Relaxed structures from a DFT study of interstitial O near the interface of Hf0.5Zr0.5O2/SiO2 on Si(001)

They can include metastable forms and reference structures, such as a clean host or a free molecule. Learned potentials proposed many of the starting structures, and made any amorphous part.

A periodic cell (H4Hf17O131Si122Zr16, charge -2), relaxed in HSE06:
290
Lattice="10.8885 0 0 0 10.8885 0 1.0861 -0.355 38.0228" pbc="T T T"
O 8.44 8.178 0.317
Si 1.746 1.729 0.419
O 3.018 2.716 0.369
Si 4.133 3.901 0.403
Si 2.098 7.018 0.37
Si 9.585 9.333 0.35
Si 4.199 9.367 0.446
Si 7.373 6.969 0.512
Si 7.582 1.828 0.598
Si 9.29 3.564 0.662
Si 0.355 8.145 1.574
Si 2.939 0.04 1.65
Si 5.779 2.808 1.733
Si 5.739 8.16 1.742
Si 8.55 0.051 1.765
Si 3.087 5.473 1.804
Si 0.208 2.722 1.869
Si 8.433 5.382 1.855
Si 4.372 1.378 3.015
Si 9.893 6.805 3.041
Si 1.633 9.528 3.033
Si 1.624 4.146 3.112
Si 7.108 9.564 3.065
Si 9.868 1.304 3.236
Si 7.035 4.118 3.219
Si 4.426 6.817 3.166
Si 5.71 0.017 4.417
Si 3.009 2.734 4.404
Si 3.008 8.201 4.431
Si 8.485 8.168 4.393
Si 8.446 2.718 4.491
Si 0.291 5.48 4.486
Si 0.339 10.829 4.52
Si 5.726 5.476 4.57
Si 1.681 1.373 5.816
Si 7.064 1.36 5.808
Si 4.328 4.081 5.828
Si 9.811 4.1 5.831
Si 1.654 6.843 5.811
Si 7.135 6.846 5.837
Si 9.812 9.497 5.824
Si 4.365 9.552 5.811
Si 8.438 -0.004 7.143
Si 3.019 0.023 7.194
Si 0.291 2.726 7.168
Si 5.709 2.726 7.161
Si 2.987 5.469 7.165
Si 8.458 5.455 7.202
Si 0.279 8.154 7.187
Si 5.737 8.194 7.174
Si 9.785 1.362 8.507
Si 1.632 4.117 8.524
Si 7.06 4.083 8.526
Si 4.363 6.811 8.522
Si 1.634 9.53 8.525
Si 7.098 9.552 8.536
Si 4.379 1.388 8.554
Si 9.812 6.812 8.568
Si 5.755 0.029 9.893
Si 11.118 -0.023 9.858
Si 8.407 2.706 9.877
Si 3.017 2.787 9.871
Si 5.707 5.443 9.89
Si 11.159 5.441 9.912
Si 3.011 8.181 9.881
Si 8.431 8.178 9.908
Si 1.617 1.382 11.103
Si 9.738 4.085 11.221
Si 1.641 6.822 11.241
Si 7.043 6.816 11.246
Si 4.407 9.543 11.219
Si 7.081 1.363 11.314
Si 4.372 4.11 11.306
Si 9.764 9.539 11.296
Si 3.019 0.087 12.431
Si 11.107 2.653 12.46
Si 3.014 5.52 12.632
Si 8.386 5.457 12.598
Si 5.726 8.186 12.646
Si 11.161 8.168 12.603
Si 8.378 -0.039 12.718
Si 5.728 2.73 12.687
Si 1.573 4.046 13.732
Si 1.714 9.606 13.769
Si 4.325 1.318 13.961
Si 9.821 1.327 13.956
Si 9.773 6.813 13.951
Si 7.054 4.127 14.057
Si 4.296 6.937 14.067
Si 7.043 9.48 14.166
Si 2.659 2.52 15.091
Si 10.971 5.177 15.093
Si 0.594 0.18 15.179
Si 8.755 2.963 15.226
Si 5.882 5.778 15.331
Si 3.321 8.789 15.254
Si 5.143 10.403 15.258
Si 8.275 7.85 15.471
O 1.605 1.385 15.6
O 9.879 4.077 15.684
O 7.098 6.769 15.781
H 0.869 5.802 16.176
O 3.047 3.321 16.442
O 8.194 2.194 16.552
O 11.243 10.259 16.582
H 5.433 -0.062 16.657
O 5.105 5.436 16.717
O 2.538 8.688 16.721
O 8.952 8.133 16.939
Si 1.323 9.388 17.574
O 6.467 3.588 17.846
Si 7.841 2.752 18.037
Si 2.571 3.4 17.99
O 10.041 5.952 17.983
O 1.054 4.012 18.088
Si 5.304 4.676 18.126
Si 9.807 7.542 18.203
O 11.256 8.262 18.227
O 9.202 3.524 18.502
O 2.634 1.933 18.628
O 3.818 4.235 18.632
Si 10.488 4.536 18.662
O 1.982 10.296 18.731
O 7.388 1.578 19.02
O 5.935 5.597 19.284
Si 2.042 0.788 19.596
O 9.007 7.803 19.604
O 11.409 1.259 19.923
O 6.574 10.143 20.013
O 10.701 4.791 20.223
Si 7.458 0.6 20.305
O 9.059 0.312 20.438
Si 6.339 5.268 20.825
O 2.896 0.638 20.94
Si 10.321 1.066 21.081
O 7.779 4.607 21.093
Si 9.164 8.06 21.209
O 5.219 4.25 21.439
Hf 5.921 8.881 21.377
O 6.33 6.756 21.473
O 10.348 9.009 21.557
O 7.017 1.24 21.701
O 3.18 5.824 21.66
Zr 9.684 4.524 21.847
O 4.061 8.289 21.762
O 9.977 2.465 21.889
O 9.283 6.652 22.048
O 7.831 8.646 22.024
O 2.82 3.203 22.207
Si 3.83 4.448 22.211
O 1.49 7.753 22.165
O 10.927 0.319 22.378
Si 2.965 7.265 22.355
O 5.29 10.354 22.641
Hf 3.133 1.107 22.874
Zr 11.518 9.275 23.149
O 11.24 4.838 23.172
Zr 7.554 6.731 23.334
O 2.521 10.015 23.328
Hf 6.494 0.912 23.611
O 4.854 2.034 23.633
O 1.519 1.865 23.731
O 3.77 4.716 23.848
O 6.419 5.13 23.772
O 8.808 4.922 23.925
Hf 10.371 1.591 23.989
O 8.341 2.028 24.013
O 3.304 7.31 24.028
O 5.823 7.722 23.999
Hf 1.815 3.864 24.208
Zr 4.351 9.304 24.217
O 11.412 7.85 24.688
O 10.567 -0.223 24.768
Zr 10.367 6.037 24.8
O 8.692 7.473 24.813
O 6.195 10.187 24.944
Zr 7.433 3.674 24.983
Hf 4.983 6.018 24.963
O 3.68 0.386 25.121
O 10.947 3.126 25.281
O 1.34 5.515 25.493
O 6.512 1.73 25.588
O 5.542 4.112 25.824
O 2.667 3.03 25.893
Zr 4.527 2.266 25.968
Hf 2.082 7.355 26.041
O 3.638 8.8 26.097
O 6.639 6.303 26.301
O 3.706 6.088 26.508
O 8.569 9.732 26.556
O 9.725 6.013 26.665
Hf 8.243 7.582 26.836
Hf 10.454 10.47 26.825
Zr 6.742 10.58 26.842
O 1.409 0.797 26.873
O 7.94 3.779 26.871
O 1.175 9.125 26.923
O 9.873 1.504 27.047
Zr 2.927 10.458 27.036
Hf 0.852 2.723 27.197
O 4.731 0.68 27.386
O 6.529 8.74 27.691
Zr 6.401 4.867 27.819
O 4.925 3.308 28.047
O 1.822 6.91 28.085
O 7.277 1.091 28.19
O 9.836 7.898 28.151
O 2.216 3.727 28.312
O 10.311 3.952 28.264
Hf 8.81 2.522 28.422
Zr 3.193 5.495 28.507
O 7.869 6.198 28.567
Hf 9.808 5.858 28.878
O 5.122 6.254 28.872
O 10.507 10.34 28.879
O 2.653 9.729 28.982
Zr 11.574 8.515 29.082
Zr 5.552 1.746 29.184
O 11.671 1.852 29.343
O 7.204 3.495 29.365
Hf 5.811 8.142 29.517
O 5.454 10.401 29.706
O 3.617 1.443 29.794
Hf 2.219 2.913 30.243
O 10.961 6.897 30.186
O 9.154 1.882 30.283
O 2.822 5.004 30.345
Hf 3.673 10.346 30.588
Zr 10.735 0.473 30.654
O 7.22 8.002 30.769
O 9.354 4.659 30.878
O 4.376 8.409 30.871
O 11.509 9.346 30.953
O 5.686 2.548 31.097
Zr 7.727 3.229 31.424
O 11.783 3.742 31.559
O 1.719 0.862 31.689
O 3.304 3.221 32.102
Si 10.462 4.518 32.054
O 9.646 0.011 32.289
O 2.182 7.268 32.322
Hf 11.067 7.895 32.323
Si 7.565 8.22 32.343
O 4.193 0.865 32.387
Si 4.683 2.445 32.388
O 6.966 4.774 32.362
O 7.623 1.605 32.513
Zr 2.451 5.211 32.496
O 4.296 5.91 32.547
O 9.078 7.804 32.528
O 3.025 9.738 32.636
O 11.083 5.841 32.7
O 7.277 9.777 32.714
Si 2.683 0.397 32.94
Hf 4.013 7.786 32.915
Si 8.22 0.205 33.027
O 6.407 7.312 33.185
O 9.88 3.583 33.274
O 5.363 2.811 33.728
Si 6.612 5.663 33.658
O 11.277 8.882 34.064
O 2.378 0.908 34.398
O 8.026 5.793 34.44
O 2.332 5.32 34.479
O 8.203 0.319 34.652
O 5.635 4.99 34.74
Si 10.346 3.492 34.869
O 3.661 7.561 34.861
O 11.852 2.921 35.118
Si 5.352 3.43 35.328
Si 2.343 2.118 35.508
O 9.264 2.53 35.533
O 3.712 2.94 35.525
Si 2.619 6.504 35.522
O 9.609 7.543 35.546
Si 11.017 8.344 35.547
O 10.195 4.953 35.551
Si 9.008 6.062 35.648
Si 7.992 1.543 35.692
O 6.612 2.332 35.666
O 1.28 7.31 35.959
O 10.96 9.404 36.817
O 2.183 1.329 36.94
O 5.482 4.04 36.947
O 2.998 5.877 36.992
O 8.201 5.962 37.068
O 8.191 0.892 37.174
H 5.928 9.596 37.264
H 10.915 3.641 37.386
O 4.189 7.891 38.017

A periodic cell (H4Hf17O131Si122Zr16, charge -2), relaxed in HSE06:
290
Lattice="10.8885 0 0 0 10.8885 0 1.0861 -0.355 38.0228" pbc="T T T"
O 2.772 2.706 0.196
Si 3.936 3.852 0.284
O 8.279 8.281 0.317
Si 1.562 1.653 0.448
Si 4.012 9.486 0.385
Si 7.276 7.019 0.499
Si 9.517 9.342 0.473
Si 7.475 1.836 0.628
Si 9.155 3.579 0.686
Si 2.788 5.601 1.42
Si 0.276 8.124 1.599
Si 5.536 8.167 1.632
Si 2.813 0.074 1.721
Si 5.606 2.82 1.667
Si 8.422 0.074 1.803
Si 0.068 2.727 1.877
Si 8.321 5.431 1.854
Si 4.242 1.427 3.028
Si 1.528 4.226 2.972
Si 4.183 6.785 2.974
Si 9.782 6.843 3.049
Si 1.483 9.539 3.049
Si 6.93 9.558 3.007
Si 6.882 4.141 3.156
Si 9.734 1.324 3.262
Si 5.582 0.03 4.391
Si 2.868 2.813 4.351
Si 0.188 5.486 4.436
Si 2.883 8.191 4.369
Si 8.328 8.186 4.359
Si 0.216 -0.034 4.53
Si 8.298 2.751 4.463
Si 5.531 5.512 4.455
Si 1.561 1.424 5.781
Si 6.938 1.374 5.781
Si 4.201 4.119 5.787
Si 9.694 4.122 5.787
Si 1.537 6.852 5.772
Si 6.966 6.855 5.768
Si 4.237 9.55 5.763
Si 9.669 9.513 5.795
Si 2.902 0.048 7.142
Si 8.319 0.019 7.122
Si 5.585 2.753 7.12
Si 11.057 2.756 7.142
Si 2.871 5.496 7.14
Si 8.325 5.483 7.139
Si 5.614 8.212 7.139
Si 11.045 8.168 7.145
Si 4.268 1.402 8.515
Si 9.676 1.381 8.479
Si 1.52 4.139 8.497
Si 6.954 4.101 8.484
Si 4.252 6.832 8.496
Si 9.69 6.827 8.524
Si 1.52 9.551 8.479
Si 6.984 9.565 8.507
Si 11.017 -0.004 9.825
Si 8.306 2.731 9.846
Si 2.913 2.804 9.838
Si 2.905 8.209 9.848
Si 5.65 0.049 9.865
Si 5.608 5.464 9.855
Si 11.049 5.466 9.88
Si 8.328 8.197 9.878
Si 1.521 1.396 11.073
Si 9.645 4.101 11.197
Si 1.543 6.847 11.21
Si 6.95 6.829 11.22
Si 4.311 9.557 11.195
Si 6.988 1.382 11.284
Si 4.279 4.127 11.271
Si 9.671 9.557 11.265
Si 2.927 0.105 12.403
Si 11.026 2.673 12.437
Si 2.929 5.544 12.6
Si 8.299 5.473 12.576
Si 5.645 8.201 12.625
Si 11.074 8.196 12.578
Si 8.296 -0.016 12.691
Si 5.642 2.754 12.657
Si 1.503 4.062 13.709
Si 1.636 9.624 13.755
Si 4.246 1.332 13.923
Si 9.751 1.339 13.936
Si 9.697 6.829 13.922
Si 6.98 4.134 14.042
Si 4.226 6.941 14.051
Si 6.977 9.496 14.144
Si 2.601 2.541 15.068
Si 10.899 5.195 15.061
Si 0.533 0.206 15.172
Si 8.693 2.973 15.209
Si 3.261 8.804 15.22
Si 5.074 10.422 15.221
Si 5.826 5.791 15.321
Si 8.222 7.865 15.458
O 1.533 1.424 15.589
O 9.807 4.1 15.665
O 7.035 6.794 15.764
H 0.794 5.824 16.146
O 3.036 3.326 16.421
H 5.349 -0.037 16.622
O 8.171 2.198 16.552
O 11.206 10.297 16.59
O 5.094 5.44 16.732
O 2.499 8.716 16.701
O 8.913 8.12 16.935
Si 1.296 9.416 17.561
O 6.462 3.58 17.867
Si 7.845 2.754 18.041
Si 2.574 3.403 17.971
O 10.036 5.961 18
O 1.056 4.016 18.069
Si 5.306 4.677 18.133
Si 9.791 7.552 18.19
O 11.233 8.284 18.21
O 9.209 3.529 18.497
O 2.642 1.936 18.615
O 3.818 4.233 18.631
Si 10.495 4.538 18.649
O 1.969 10.303 18.732
O 7.423 1.588 19.049
O 5.953 5.587 19.298
Si 2.067 0.794 19.592
O 9.023 7.822 19.613
O 11.446 1.277 19.956
O 6.622 10.149 20.04
O 10.735 4.772 20.215
Si 7.501 0.61 20.331
O 9.101 0.318 20.469
Si 6.395 5.258 20.827
O 2.939 0.644 20.932
Si 10.363 1.068 21.112
O 7.839 4.605 21.104
Si 9.221 8.064 21.212
Hf 5.982 8.868 21.386
O 5.281 4.24 21.456
O 6.395 6.747 21.48
O 10.413 9.001 21.573
O 7.065 1.241 21.735
O 3.239 5.82 21.671
O 4.117 8.285 21.752
O 10.032 2.465 21.93
Zr 9.752 4.527 21.852
O 9.347 6.649 22.045
O 7.893 8.641 22.043
O 2.877 3.203 22.222
Si 3.891 4.445 22.221
O 1.554 7.751 22.191
O 10.972 0.309 22.406
Si 3.032 7.263 22.363
O 5.369 10.329 22.675
Hf 3.194 1.108 22.863
O 11.309 4.848 23.194
Zr 0.695 9.269 23.169
Zr 7.626 6.726 23.329
O 2.589 10.02 23.348
Hf 6.55 0.888 23.644
O 4.912 2.006 23.638
O 1.586 1.86 23.746
O 6.496 5.126 23.777
O 3.836 4.713 23.859
O 8.882 4.921 23.944
Hf 10.441 1.576 24.016
O 8.407 2.002 24.045
O 3.381 7.306 24.034
O 5.896 7.72 23.998
Hf 1.884 3.857 24.221
Zr 4.424 9.298 24.244
O 11.483 7.843 24.718
O 10.644 -0.225 24.818
Zr 10.439 6.031 24.826
O 8.771 7.485 24.807
Zr 7.52 3.656 24.976
Hf 5.059 6.02 24.957
O 6.25 10.174 25.019
O 3.751 0.379 25.171
O 11.009 3.12 25.3
O 1.396 5.504 25.538
O 6.564 1.719 25.61
O 5.636 4.105 25.816
O 2.74 3.032 25.904
Zr 4.598 2.253 26.033
Hf 2.15 7.355 26.074
O 3.704 8.779 26.107
O 6.699 6.325 26.315
O 3.786 6.08 26.508
O 8.627 9.75 26.616
O 9.742 6.034 26.695
Hf 8.33 7.609 26.812
O 1.481 0.803 26.913
O 8.048 3.766 26.871
Hf 10.528 10.471 26.883
Zr 6.78 10.63 26.922
O 1.248 9.123 26.972
Zr 3.003 10.451 27.027
O 9.968 1.514 27.125
Hf 0.915 2.722 27.209
O 4.808 0.653 27.456
Zr 6.476 4.781 27.757
O 6.599 8.743 27.797
O 5.005 3.294 28.01
O 1.927 6.913 28.106
O 7.383 1.2 28.157
O 9.91 7.904 28.194
O 2.296 3.672 28.329
O 10.386 4.005 28.31
Hf 8.923 2.542 28.509
Zr 3.254 5.43 28.466
O 7.838 6.284 28.617
Hf 9.844 5.896 28.94
O 5.208 6.024 28.893
O 10.62 10.329 28.939
O 2.815 9.764 28.988
Zr 11.661 8.494 29.158
Zr 5.731 1.863 29.336
O 11.715 1.881 29.391
O 7.303 3.535 29.44
Hf 6.232 7.697 29.44
O 5.768 -0.049 29.905
O 3.759 1.549 29.889
O 11.073 6.852 30.183
Hf 2.292 2.917 30.297
O 2.897 4.978 30.318
O 9.217 1.898 30.38
Hf 3.96 10.42 30.454
O 4.815 8.488 30.617
Zr 10.865 0.478 30.698
O 7.685 7.989 30.674
O 9.463 4.754 30.937
O 11.581 9.343 31.049
O 5.839 2.655 31.309
Zr 7.891 3.284 31.582
O 1.007 3.799 31.631
O 1.854 0.956 31.672
O 3.424 3.318 32.139
Si 10.586 4.591 32.106
O 4.509 6.01 32.236
O 2.372 7.335 32.17
Si 7.852 8.354 32.232
O 9.867 0.138 32.407
Zr 2.634 5.292 32.434
O 3.277 9.816 32.372
O 7.11 4.833 32.52
O 7.46 9.907 32.465
Si 4.785 2.596 32.557
Hf 4.265 7.874 32.598
Hf 11.317 7.95 32.561
O 7.771 1.686 32.731
O 9.332 8.021 32.688
O 4.293 1.048 32.755
O 11.253 5.875 32.812
Si 2.79 0.392 32.897
Si 8.39 0.232 33.039
O 6.652 7.477 33
O 9.87 3.59 33.216
Si 6.823 5.934 33.663
O 5.403 3.153 33.931
O 2.12 0.503 34.34
O 3.04 5.268 34.369
O 11.798 8.554 34.387
O 8.221 6.007 34.455
O 4.108 7.716 34.553
O 8.343 0.041 34.662
Si 10.182 3.285 34.832
O 5.68 5.703 34.761
O 11.645 2.577 35.094
Si 4.15 6.191 35.121
O 8.89 2.477 35.341
O 3.564 2.292 35.439
Si 2.069 1.656 35.498
Si 5.161 2.644 35.458
O 6.301 1.482 35.598
O 10.16 4.702 35.583
Si 7.909 1.217 35.673
Si 9.17 5.983 35.728
O 10.106 7.258 35.758
Si 11.473 8.105 35.909
O 1.709 7.19 36.633
O 5.455 3.631 36.713
O 3.924 6.052 36.711
O 1.932 1.046 36.993
O 11.113 9.321 36.96
O 8.229 5.946 37.055
O 8.237 0.807 37.188
H 5.817 9.79 37.285
H 10.771 3.555 37.378
Si 2.931 6.92 37.749
O 3.825 8.294 37.849
